Task: estimate the PBEsol+SOC result for TiBi2AlO6 in R3.
Answer: density of states within about 0.2 eV of the Fermi level 0.304 states/eV per atom

Q: What does AM05 give for ScAu6Bi in P4/mmm?
A: The density of states within about 0.2 eV of the Fermi level is 0.451 states/eV per atom.

Task: estimate the HISS result for TaMo2B2 in P4/mbm (+2.4% equibiaxial strain in (001)).
Answer: density of states within about 0.2 eV of the Fermi level 0.401 states/eV per atom, energy relative to the unstrained cell 28.36 meV/atom and mean in-plane stress, positive in tension 15.69 GPa

Q: What does LDA give for Co7Pt in Fmm2 (in the unit cell of Ru7Pt)?
A: The density of states within about 0.2 eV of the Fermi level is 1.102 states/eV per atom, the spin polarisation near the Fermi level is -67.74 % and the largest spin moment on one atom is 1.817 μB.

Q: What does r²SCAN give for V2C in I4/mcm?
A: The density of states within about 0.2 eV of the Fermi level is 0.442 states/eV per atom.

Q: What does TM give for AlB2-type TaB2 in P6/mmm?
A: The density of states within about 0.2 eV of the Fermi level is 0.337 states/eV per atom and the mean Fermi velocity is 8.716 10⁵ m/s.

Task: estimate the GGA-PBEsol result for rutile VO2.
Answer: density of states within about 0.2 eV of the Fermi level 0.503 states/eV per atom, spin polarisation near the Fermi level 82.89 % and largest spin moment on one atom 1.015 μB

Q: What does r²SCAN give for Ti3Mo in Imma (remark: doubtful: the average over energy may be far from the value at the Fermi level itself, and can even change the other way)?
A: The density of states within about 0.2 eV of the Fermi level is 1.066 states/eV per atom.

Q: What does GGA-PBEsol give for Hf2CrMn3 in R-3m (-1.2% equibiaxial strain in (10-10))?
A: The density of states within about 0.2 eV of the Fermi level is 0.954 states/eV per atom, the spin polarisation near the Fermi level is 31.40 %, the largest spin moment on one atom is 0.979 μB and the mean in-plane stress, positive in tension is -3.955 GPa.

Task: estimate the SCAN+rVV10 result for Y2O in P-3m1.
Answer: density of states within about 0.2 eV of the Fermi level 0.980 states/eV per atom and mean Fermi velocity 2.915 10⁵ m/s

Q: What does r²SCAN give for NbRu2Al in P4/mmm (-1% biaxial strain in the (100) plane)?
A: The density of states within about 0.2 eV of the Fermi level is 0.285 states/eV per atom, the mean Fermi velocity is 4.661 10⁵ m/s, the energy relative to the unstrained cell is 4.538 meV/atom and the mean in-plane stress, positive in tension is -4.739 GPa.

Task: estimate the OFR2 result for MgAu5 in P-62m.
Answer: density of states within about 0.2 eV of the Fermi level 0.270 states/eV per atom

Task: estimate the optB86b-vdW result for Pt2Si in P63/mmc.
Answer: density of states within about 0.2 eV of the Fermi level 0.378 states/eV per atom

Q: What does GGA-PBEsol give for A15 V3Sn?
A: The density of states within about 0.2 eV of the Fermi level is 1.599 states/eV per atom.

Task: estimate the GGA-PBEsol result for Ti2RuAl2 in R3m.
Answer: density of states within about 0.2 eV of the Fermi level 0.740 states/eV per atom

Task: estimate the GGA-PBEsol result for Sc4SnPTe2 in P2/m.
Answer: density of states within about 0.2 eV of the Fermi level 0.426 states/eV per atom

Q: What does revTPSS give for Cu3AsCl3 in Pm?
A: The density of states within about 0.2 eV of the Fermi level is 0.111 states/eV per atom.

Q: What does GAM give for Ta4VWMn2 in P4/mmm?
A: The density of states within about 0.2 eV of the Fermi level is 0.652 states/eV per atom.

Q: What does SCAN+rVV10 give for CoNi5Cu4 in P4/mmm (remark: doubtful: the average over energy may be far from the value at the Fermi level itself, and can even change the other way)?
A: The density of states within about 0.2 eV of the Fermi level is 0.790 states/eV per atom.

Q: What does GGA-PBEsol give for Fe6Si in R-3m (spins ferromagnetic)?
A: The density of states within about 0.2 eV of the Fermi level is 0.886 states/eV per atom, the spin polarisation near the Fermi level is 37.59 % and the largest spin moment on one atom is 2.254 μB.

Task: estimate the HSE result for ScMn2In4 in I4/mmm.
Answer: density of states within about 0.2 eV of the Fermi level 0.441 states/eV per atom, spin polarisation near the Fermi level -4.43 % and largest spin moment on one atom 4.348 μB

Q: What does HSEsol give for Co4PtNi in P-6m2?
A: The density of states within about 0.2 eV of the Fermi level is 0.291 states/eV per atom, the spin polarisation near the Fermi level is -15.30 % and the largest spin moment on one atom is 2.221 μB.

Q: What does GGA-PBEsol give for VZnCd2Al3 in C2/m?
A: The density of states within about 0.2 eV of the Fermi level is 0.320 states/eV per atom.

Task: estimate the GGA-PBEsol result for L12 TaCo3 (uniaxial [111] strain of +3%, laterally clamped).
Answer: density of states within about 0.2 eV of the Fermi level 1.062 states/eV per atom, mean Fermi velocity 2.395 10⁵ m/s, energy relative to the unstrained cell 15.83 meV/atom and uniaxial stress, positive in tension 14.24 GPa